Simulation summary

gas-phase reaction Rh(EtCp)(CO)2 → Rh(EtCp)(CO) + CO by ωB97M-V//PBE0-D3(BJ) (remark: not checked against measurements; a ground state's spin is unsure) => bond dissociation enthalpy at 298 K 207.2 kJ/mol, Gibbs energy of reaction at 298 K and 1 bar 160 kJ/mol, Gibbs energy of reaction at 500 K and 1 bar 127 kJ/mol, Gibbs energy of reaction at 700 K and 1 bar 95 kJ/mol
gaseous AlCl2(NEtMe), name: dichloro(ethylmethylamido)aluminium by binary-encounter-Bethe (BEB) theory on Hartree-Fock orbitals with an ωB97M-V threshold (remark: not checked against measurements) => electron-impact ionization rate coefficient (Maxwellian electrons, kT = 2 eV) 3.8e-16 m³/s, electron-impact ionization rate coefficient (Maxwellian electrons, kT = 3 eV) 3.2e-15 m³/s, electron-impact ionization rate coefficient (Maxwellian electrons, kT = 5 eV) 2.2e-14 m³/s, electron-impact ionization rate coefficient (Maxwellian electrons, kT = 10 eV) 1.2e-13 m³/s
antipolar orthorhombic (Pbca) ZrO$_{2}$ doped with 6.25 cat.% Zn, charge-compensated by oxygen vacancies on 3.12% of the O sites, stress-free, one quasi-random Zr30Zn2O62 cell by HSE06 on r2SCAN+rVV10 geometries (remark: not checked against measurements) => calculated band gap (counting any defect levels) 5.10 eV
gas-phase reaction SiH3I → SiH2I + H by optB88-vdW//PBE0-D3(BJ) (remark: not checked against measurements) => reaction enthalpy at 298 K 362.5 kJ/mol
amorphous InGaZnO$_{4}$ with 6.9×10¹⁴ OH/cm², reaction O-[C3H9Si]* + HfCl4 → O-HfCl3* + [C3H9Si]Cl at a full inhibitor layer of (dimethylamino)trimethylsilane (bound by SiMe3(NMe2) + H* → SiC3H9* + C2H7N; 3.4 per nm²), less one molecule per cell,, 1.16 nm² cell, gas at 10 Pa by transition-state theory on optB88-vdW//r2SCAN+rVV10 (remark: not checked against measurements; includes a rearrangement of the surface; one patch of a glass that a learned potential made; the slab has a lower form; with estimated vibrations) => log10 of the net rate per site in s⁻¹, ignoring competing reactions (150 °C) -8.0, log10 of the net rate per site in s⁻¹, ignoring competing reactions (250 °C) -6.7, log10 of the net rate per site in s⁻¹, ignoring competing reactions (350 °C) -5.7
the transition state of the gas-phase reaction SiCl3(CH2CH2CH3) + Si(NH2)4 → Si(NH2)3(NHSiCl2(CH2CH2CH3)) + HCl, singlet path, step 1 of 2; second reactant: a molecular model of an amino group; surface modeled: silicon nitride by ωB97X-D3(BJ) => magnitude of the imaginary frequency 116 cm-1, total Hirshfeld charge on the first reactant's atoms -0.31 e
an extra Rh atom in amorphous Ni60Nb40, relaxed from the largest voids, mean over sites by PBEsol on r2SCAN geometries (remark: not checked against measurements; a learned potential made the glass) => solution energy (against bulk Rh) -0.17 eV
clean (110) facet of W, MoOF4 adsorbed on a full inhibitor layer of bis(dimethylamino)dimethylsilane (bound by SiMe2(NMe2)2 → SiC4H12N* + C2H6N*; 1.3 per nm²), less one molecule per cell,, 1.48 nm² cell by transition-state theory on optB88-vdW//r2SCAN+rVV10 (remark: not checked against measurements; with estimated vibrations) => Arrhenius activation energy of molecular desorption (400 °C) 4.02 eV, log10 of the rate constant of molecular desorption in s⁻¹ (250 °C) -20.3, log10 of the rate constant of molecular desorption in s⁻¹ (400 °C) -11.6, log10 of the rate constant of molecular desorption in s⁻¹ (550 °C) -6.1
reactant-side complex (gas-phase oxidative addition, CuCl + NH$_{3}$ → CuH(NH$_{2}$)Cl), singlet by ωB97X-D3(BJ) => N-H distance (bond that the reaction breaks) 1.02 Å, N-H Mayer bond order (bond that the reaction breaks) 0.98, Cu-N distance (bond that the reaction forms) 1.95 Å, Cu-N Mayer bond order (bond that the reaction forms) 0.49, Cu-H distance (bond that the reaction forms) 2.51 Å, Cu-H Mayer bond order (bond that the reaction forms) 0.00
polar orthorhombic Hf$_{0.5}$Zr$_{0.5}$O$_{2}$ (space group 29) with cation-site Mg at 3.12% and compensating O vacancies on 1.56% of the O sublattice, stress-free, one quasi-random Zr16Hf15MgO63 cell, single domain, axis 1 the long one and 3 along the polarization as counted from fluorite by DFT-PBEsol (remark: not checked against measurements) => piezoelectric constant d33 -1.9 pm/V, piezoelectric constant d31 -2.2 pm/V, piezoelectric constant d32 -2.6 pm/V, piezoelectric constant d15 -2.8 pm/V, piezoelectric constant d24 8.9 pm/V, piezoelectric constant d33,f of a clamped film (along c) -3.40 pm/V
Si$_{46}$N$_{32}$C$_{26}$H$_{28}$ model of a-SiCN:H at 21 at% H, reaction Si-N + NH3 → Si-NH2 + H-N of one molecule with one Si-N bond, at one 1.73 Å bond picked as typical, with the attacked Si bonded to 1 H, 2 N and 1 C, and the leaving N to 3 Si at angles of 123° and 126° to the bond, before the molecule comes by r2SCAN+rVV10 (remark: the glass is a bond-switching model) => Bader charge of the attacked Si 2.92 e, Bader charge of the leaving N -2.35 e
Ru(0001) with a quarter monolayer of atomic oxygen adsorbed at hcp hollows in a (2×2) arrangement, surface Ru atom (bonded to 9 Ru, and to 2 C of the adsorbate; 1.1 Å below the adsorbate-free surface's top heavy atom) beside intact adsorbed C2H4, coverage 0.99 per nm² by PBEsol ΔSCF on r2SCAN+rVV10 geometries => core-level Ru 3d5/2 binding energy (from the Fermi level, calibrated to one measured line) 279.66 eV, core-level Ru 3d5/2 binding-energy shift (relative to the substrate's own line) -0.33 eV
amorphous Si$_{3}$N$_{4}$ functionalized with NH$_{2}$ (4.3/nm²) and NH (4.3/nm²), etch step (*N)2(*NH)SiF + HF(g) → (*N)2SiF2 + *NH2 (HF breaking the Si-N back bond (to *NH)), at the Si that starts bonded to F at 1.61, N at 1.70, N at 1.78 and N at 1.82 Å, whose 1.70 Å bond breaks, 1.16 nm² cell by RPBE//r2SCAN+rVV10 (remark: not checked against measurements; one patch of a glass that a learned potential made; one site of one small amorphous model; other bonds change too; the surface is metastable, as it has a lower form) => reaction energy (from the separated reactants to the product, at the best site found) 1.63 eV
Si (space group P63/mmc), Te on Si's site at the I3 (T2) stacking fault on (0001), charge 0, relative to its site in the bulk by r2SCAN (VASP) (remark: not checked against measurements) => site energy (1.2 Å from the fault's middle, in hexagonal stacking) 0.062 eV, site energy (2.0 Å from the fault's middle, in cubic stacking) -0.031 eV, site energy (4.3 Å from the fault's middle, in cubic stacking) -0.002 eV, site energy (5.1 Å from the fault's middle, in hexagonal stacking) 0.135 eV, site energy (13.8 Å from the fault's middle, in hexagonal stacking) 0.004 eV
silanol-terminated SiO$_{2}$ (α-cristobalite, (101) face) with 4.9 single ≡Si–OH sites per nm², Cl atom (in CH3Cl3MoO; bonded to Mo; accepting an H bond from O; one of 3 alike) of the adsorbed product of the step O-MoCl4* + MeOH → O-MoCl3(OMe)* + HCl (earlier: MoCl5 binds at O-H and loses Cl as HCl), coverage 0.61 per nm² by PBEsol ΔSCF on r2SCAN+rVV10 geometries (remark: not checked against measurements; the product may have lower forms) => core-level Cl 2p3/2 binding-energy shift (relative to Cl bonded to H in gaseous HCl) -2.91 eV
gas-phase dissociative ionization e⁻ + GaMe(NMe3) → GaMe⁺ + NMe3 + 2 e⁻ by r2SCAN-D4//ωB97X-D3(BJ) (remark: not checked against measurements) => thermochemical threshold energy at 0 K 8.23 eV